crystal & system & method & remark & out-of-plane IR intensity per cell [km/mol] \\
\hline
amorphous SiO₂ with a surface OH density of 4.1 nm⁻² & band of the bend of CH bonded to two C and Hf (the 2nd highest in wavenumber of 6 such; one mode per cell) at the reacting site before the step O-H* + (O)2Hf(C5H5)(NMe2)* → (O)3Hf(C5H5)* + HNMe2 (earlier: HfCp(NMe2)3 binds at O-H and loses NMe2 as HNMe2, then the grafted group loses NMe2 as HNMe2 to another O-H), 1.5 nm² per periodic cell & r2SCAN+rVV10 & not checked against measurements; one small patch, and a learned potential made the glass & 0.0 \\